Simulation summary

BiLuF6 in Pmn21 by DFT-HSE06 => calculated minimum direct energy gap 7.21 eV